Simulation summary

At the SG4 level, CaCoGa₄ (Pmma) shows a density of electronic states g(E) within roughly 0.4 eV on either side of the Fermi level of 0.348 states/eV per atom.

At the r2SCAN+SOC level, a neutral Pt vacancy (next to 3 Mo and 9 Pt) in MoPt₅ (P6̄2m) (simulation box of 36 atoms) shows a density of electronic states g(E) within roughly 0.4 eV on either side of the Fermi level of 0.955 states/eV per atom.

At the DFT-r2SCAN level, P substituting for N (4-fold site) in Nb4N5 (I4/m) (5% P) shows a density of electronic states g(E) within roughly 0.4 eV on either side of the Fermi level of 0.264 states/eV per atom.

At the DFT-HSE06 level, a neutral Si antisite on the Co site (5-fold site) in Zr₂Co₃Si₅ (C2/c) (simulation box of 40 atoms) shows a density of electronic states g(E) within roughly 0.4 eV on either side of the Fermi level of 0.216 states/eV per atom, a spin polarisation in the vicinity of the Fermi level of 4.78 %, a net spin magnetisation per cell of 2.119 Bohr magnetons and a maximum local spin moment of 0.775 Bohr magnetons.

At the HSE03 level, a neutral Ta antisite on the vanadium site in ZrTaV₂Ge₂ (P4mm) (simulation box of 24 atoms) shows a density of electronic states g(E) within roughly 0.4 eV on either side of the Fermi level of 0.343 states/eV per atom.

At the vdW-DF-cx level, a neutral O vacancy in Y9In3O2 (P-3m1) (28-atom cell) shows a density of electronic states g(E) within roughly 0.4 eV on either side of the Fermi level of 0.885 states/eV per atom.

At the DFT-HSE06 level, a neutral Rh antisite on the Hf site in HfRuRhIn (F4̄3m) (simulation box of 32 atoms) (remark: doubtful: the average over energy may be far from the value at the Fermi level itself, and can even change the other way) shows a density of electronic states g(E) within roughly 0.4 eV on either side of the Fermi level of 0.215 states/eV per atom.

According to HSEsol, a Si atom occupying a Ga lattice site in Ba₂Pt₅Ga₄ (Fmmm) (on 1 of 12 sublattice sites) has a density of electronic states g(E) within roughly 0.4 eV on either side of the Fermi level of 0.296 states/eV per atom.

According to DFT-PBEsol, a neutral B vacancy in CaPt₆B₂ (P3̄1m) (simulation box of 27 atoms) has a density of electronic states g(E) within roughly 0.4 eV on either side of the Fermi level of 0.364 states/eV per atom.

According to mBEEF, CaCo₂SiGe (I4mm) has a density of electronic states g(E) within roughly 0.4 eV on either side of the Fermi level of 0.396 states/eV per atom.

At the r2SCAN+D3(BJ) level, Ca₂YPt₉ (C2/m) shows a density of electronic states g(E) within roughly 0.4 eV on either side of the Fermi level of 0.584 states/eV per atom.

At the DFT-r2SCAN level, Y2OsNiSi4 (Pm) shows a density of electronic states g(E) within roughly 0.4 eV on either side of the Fermi level of 0.435 states/eV per atom.

At the DFT-HSE06 level, Sr2Cu6As5 (I4/mmm) shows a density of electronic states g(E) within roughly 0.4 eV on either side of the Fermi level of 0.189 states/eV per atom.

According to vdW-DF2, GeSb₃Se₆ (P1) has a density of electronic states g(E) within roughly 0.4 eV on either side of the Fermi level of 0.479 states/eV per atom.

At the HSEsol level, a neutral Pt-on-Ti antisite (15-fold site) in Ti5Pt3 (P63/mcm) (32-atom cell) shows a density of electronic states g(E) within roughly 0.4 eV on either side of the Fermi level of 0.647 states/eV per atom.

According to DFT-HSE06, P substituting for Si (site 4 of 5) in Si5C7 (Pmm2) (1 in 20) has a density of electronic states g(E) within roughly 0.4 eV on either side of the Fermi level of 0.092 states/eV per atom.